Calculated properties

[PBEsol] Sr2ZrRuO6 in I4/m, neutral Sr vacancy, 30-atom cell: mean outward shift of the defect site's first shell of neighbours = 0.055 Å, largest shift of a host atom = 0.253 Å
[rev-vdW-DF2] Mo3Ag2(100) slab in C2/m, 20.4 Å film: density of states within about 0.2 eV of the Fermi level = 0.699 states/eV per atom
[PET-OMat-S (machine-learned potential)] In3GaSbP3 in R3m: volume = 27.3 Å³/atom
[PET-OMAD-S (machine-learned potential)] NaLiBa2Ca4N2 in Amm2: highest zone-centre vibration of the computed cell = 504.3 cm⁻¹, energy of mixing from NaLiBa6N2 and NaLiCa6N2 in the P-6m2 structure = 8.980 meV/atom
[PBEsol] ordered Sc0.6Al0.4N(100) slab in C2/m, 13.2 Å film: computed band gap = 0.88 eV
[PBEsol] BAlAsSb in Cm: density = 4.730 g/cm³, mean distance to the nearest neighbour = 2.250 Å, lattice constant a = 13.10 Å, lattice constant b = 3.833 Å, lattice constant c = 6.652 Å, β of the conventional cell = 99.75 °
[PBE+D3(BJ)] epsilon-indium(II) selenide, phosphorus-for-selenium substitution (P_Se) (site 2 of 2), 1 in 16 (remark: doubtful: the moment doesn't fit the electron count, so bands are partly filled on this k-mesh): net spin moment of the cell = 0.555 μB, largest spin moment on one atom = 0.043 μB
[PBE] VCoSi(010) slab in Pnma, 7.1 Å film: work function = 4.69 eV
[PBEsol] metallic silver (Ag) in Fm-3m, (001) surface plane, 10.1 Å film: density of states within about 0.2 eV of the Fermi level = 0.242 states/eV per atom
[LDA] NiAsP(010) slab in Pca21, 16.7 Å film: computed band gap = 0.00 eV
[r²SCAN] Nb3CN2 in P-6m2, neutral nitrogen-on-carbon antisite (N_C), 24-atom cell, from the pure elements: formation energy = -2.12 eV
[r²SCAN] Ti2CN in P4/mmm (remark: doubtful: it includes the strain energy of another functional's geometry): formation energy = -1.53 eV/atom
[WC] TaW in Pm-3m: density of states within about 0.2 eV of the Fermi level = 0.714 states/eV per atom, mean Fermi velocity = 6.909 10⁵ m/s
[PBE] Ga2AlPAs2 in P3m1, neutral Ga-on-As antisite (next to 3 Al and 1 Ga), 24-atom cell, from the pure elements (remark: doubtful): formation energy = 2.32 eV
[SevenNet-0 (machine-learned potential)] HfZr2N3 in P-3m1, (10-10) surface, 5.5 Å film: surface energy = 1.99 J/m2
[SCAN] InGaAlP3 in P3m1, neutral native aluminum interstitial (Al_i), 24-atom cell (remark: doubtful): net spin moment of the cell = 0.221 μB, largest spin moment on one atom = 0.016 μB